Computed values

| Crystal | Space group | Case | Functional | Remark | Result |
|---|---|---|---|---|---|
| gas-phase dissociation tBuSH⁺ → (CH3)2CSH⁺ + CH3 | - | parent molecule: tert-butanethiol | ωB97M-V//ωB97X-D3(BJ) | not checked against measurements | E_diss at 0 K 0.97 eV |
| wurtzite AlN alloyed with Ca and Ti at 12.5% and 12.5% of the cation sites, respectively | - | unstressed, one Al36Ca6Ti6N48 SQS, uniform polarity inversion across the flat-layer hexagonal state | r2SCAN+rVV10 | - | VTS per cation 21.40 Å^3; c/a ratio in the transition-state geometry 1.274; calculated energy band gap (at the transition state) 1.1 eV |
| Si0.5Ge0.5(100)-(2×1), with one H on each dimer atom | - | etch step (*GeH)(*Si)2SiF + HF(g) + H2O(g) → (*Si)2SiF2 + *GeH2 + H2O(g) (HF breaking the Si-Ge dimer bond, with H2O as the proton's relay), at the Si that starts bonded to F at 1.62, Si at 2.35, Si at 2.36 and Ge at 2.46 Å, whose 2.46 Å bond breaks, 1.22 nm² cell | r2SCAN+rVV10 | one random arrangement of the alloy | newly formed Si–F bond distance in the product state 1.60 Å; newly formed Ge–H bond distance in the product state 1.52 Å |
| the Σ67 (337)[1-10] symmetric tilt grain boundary in rock-salt TaC | - | - | DFT-r2SCAN | not checked against measurements | work of separation relative to the crystal's relaxed free surfaces 4.03 J m-2; work of separation of the perfect crystal along the grain boundary planes 6.42 J m-2 |
| SrPdTl2 | Cmcm | r2SCAN structure, axes a < c < b | DFT-PBEsol | - | vF (Fermi-surface average) 6.45 ×10⁵ m/s |
| gas-phase dissociative ionization e⁻ + In(OiPr) → In⁺ + OiPr + 2 e⁻ | - | - | ωB97M-V//ωB97X-D3(BJ) | not checked against measurements | reaction threshold energy from thermochemistry at 0 K 9.20 eV |
| adsorbate-free monoclinic HfO2(-111) | - | band of the antisymmetric deformation of CH3 bonded to N (mixed with the umbrella of CH3 bonded to N; the higher in wavenumber of 2 such; 2 modes per cell) at the reacting site after the step SiMe3(NMe2) → SiMe3* + NMe2*, A_cell = 1.3 nm² | r2SCAN+rVV10 | such values missed their lab check in r2SCAN+rVV10; the product may have lower forms | intensity-weighted band centre (harmonic) 1526 cm-1; harmonic frequency with H replaced by D 1116 cm-1 |
| Cu(111) with adsorbed COOH | - | - | r2SCAN+rVV10//rev-vdW-DF2 | the same calculation in rev-vdW-DF2 missed its lab check | ΔEf (vs. H2O(g), CH4(g), H2(g)) 2.19 eV |
| dissociation of adsorbed AlFI into adsorbed AlI and an adsorbed F atom on Al-terminated γ-TiAl(110) | - | - | harmonic transition-state theory on optB88-vdW//rev-vdW-DF2 | the same calculation in rev-vdW-DF2 missed its lab check on barriers | log10 of the forward rate coefficient in s⁻¹ at 200 °C 7.3; log10 of the forward rate coefficient in s⁻¹ at 300 °C 8.3; log10 of the forward rate coefficient in s⁻¹ at 400 °C 9.0; log10 of the reverse reaction rate per site in s⁻¹ at unit coverages and 300 °C 11.0 |
| BeO (wurtzite), Mg content 25% of cation sites | - | fully relaxed Be36Mg12O48 supercell, one special quasi-random structure | r2SCAN+rVV10 | - | effective number of nearest neighbors of Be 3.9; mean bond length of beryllium atoms 1.665 Å; effective number of nearest neighbors of Mg 4.1; mean bond length of magnesium atoms 1.916 Å; effective number of nearest neighbors of O 3.6; mean bond length of oxygen atoms 1.693 Å |
| wurtzite AlN alloyed with In and Gd at 12.5% and 12.5% of the cation sites, respectively | - | fully relaxed Al36In6Gd6N48 supercell, one special quasi-random structure | r2SCAN+rVV10 | not checked against measurements | a lattice parameter 3.246 Å; lattice parameter c 5.165 Å |
| amorphous InGaZnO_x (In/Ga/Zn molar ratio 1/3/2) | - | O atom (bonded to 1 In, 1 Ga and 1 Zn; 3.11 Å from the defect) at an O vacancy holding two H (charge +2; as one H on metal and a hydroxyl; the missing O was bonded to 1 In, 1 Ga and 2 Zn; nearest metals Ga at 1.7 Å, Zn at 2.1 Å, Zn at 2.3 Å, In at 2.8 Å and Ga at 3.5 Å) | DFT-r2SCAN | such values missed their lab check; a learned potential made the glass | C_Q(¹⁷O) 5.43 MHz; η (EFG) 0.23 |
| the aqueous cleavage of the Si-Ge bond of SiH2(OH)-GeH3 (a cluster model of SiGe) by HF2⁻ | - | 3 further explicit waters, etchant at 1 mol/L, associative path | ωB97M-V/SMD//B3LYP-D4 | this method missed its lab check | ΔG(separated reactants → reactant complex) at 25 °C 19.0 kJ mol⁻¹; free energy of activation from the separated reactants to the first transition state at 25 °C (Si–F bond formation with 2 hydrogen transfers) 50.2 kJ mol⁻¹; free-energy difference at 25 °C (first intermediate, an adduct, minus separated reactants) 29.1 kJ mol⁻¹; ΔG of TS2 vs. separated reactants (Si–Ge cleavage, 25 °C) 43.0 kJ mol⁻¹; second-intermediate free energy referenced to the free reactants (bond broken, entering group bonded to the centre, 25 °C) 26.4 kJ mol⁻¹; free energy of the third activated complex (H transfer) relative to the sum of the individual reactant free energies at 25 °C 42.8 kJ mol⁻¹ |
| gas-phase reaction Ir(guan)3 → Ir(guan)2 + guan | - | guan: N,N'-diisopropyl-2-dimethylamidoguanidinato | ωB97M-V//PBE0-D3(BJ) | not checked against measurements | bond-breaking enthalpy at 298 K 298.0 kJ mol⁻¹; Gibbs energy change on reaction at 298 K and 1 bar 214 kJ mol⁻¹; Gibbs energy change on reaction at 500 K and 1 bar 159 kJ mol⁻¹; Gibbs energy change on reaction at 700 K and 1 bar 104 kJ mol⁻¹ |
| the reaction Ti(NH3)Cl3* → TiCl3* + NH3* on N/Ti-terminated TiN(100) | - | - | harmonic transition-state theory on rev-vdW-DF2 | this method missed its lab check on barriers | log10 of the forward rate coefficient in s⁻¹ at 200 °C 6.0; log10 of the forward rate coefficient in s⁻¹ at 300 °C 7.5; log10 of the forward rate coefficient in s⁻¹ at 400 °C 8.5 |
| TiSi(210) surface reaction SiHBr* → SiBr* + H* (Si-terminated slab, cell edges b < c < a) | - | - | rev-vdW-DF2 | not checked against measurements | reaction energy at infinite separation of the adsorbed species 0.22 eV |